Simulation summary

* hexagonal vanadium niobium sulfide (VNbS<sub>4</sub>) [P-6m2], neutral sulfur vacancy (Vac<sub>S</sub>) (next to 3 V), cell size N<sub>atoms</sub> = 24: PBE+D3(BJ) DOS near E<sub>F</sub> (about ±0.4 eV) 0.600 states/eV per atom, M<sub>tot</sub> per cell 0.004 μ_B, highest spin magnetic moment among all atomic sites 0.001 μ_B
* orthorhombic niobium molybdenum selenide (NbMoSe<sub>4</sub>) [Pmma], 2D sheet, 1 monolayer: PBE+D3(BJ) DOS near E<sub>F</sub> (about ±0.2 eV) 0.687 states/eV per atom
* monoclinic magnesium cadmium zinc oxide (Mg<sub>2</sub>Cd<sub>3</sub>ZnO<sub>6</sub>) [C2/m]: PBE ρ 6.514 g cm⁻³, mean nearest-neighbour (NN) spacing 2.217 angstrom, cell length a 14.03 angstrom, b lattice parameter 3.185 angstrom, lattice parameter c 6.447 angstrom, β (conventional cell) 104.3 °
* Cd4S2SeTe [Cm], (010) surface, 4.3 Å film: HSE06@PBE electron affinity (EA) 3.40 eV
* cubic intermetallic FeCoMn<sub>2</sub>(110) surface [F-43m], 4.0 Å slab: PBE highest spin magnetic moment among all atomic sites 3.670 μ_B
* cubic double perovskite BYNO(110) surface, 9.0 Å slab: r2SCAN mean nearest-neighbour (NN) spacing 2.153 angstrom, slab thickness d between the centres of the outermost atoms 8.522 angstrom, shortest interatomic distance 1.837 angstrom
* monoclinic yttrium indium gallium nitride (YIn<sub>2</sub>GaN<sub>4</sub>) [Cm], (010) surface, 5.4 Å slab: SevenNet-l3i5 (machine-learned potential) E<sub>surf</sub> 1.07 J m⁻²
* C11b Hf<sub>2</sub>Cu, neutral interstitial oxygen (O<sub>i</sub>), cell size N<sub>atoms</sub> = 27: TPSS DOS near E<sub>F</sub> (about ±0.4 eV) 0.584 states/eV per atom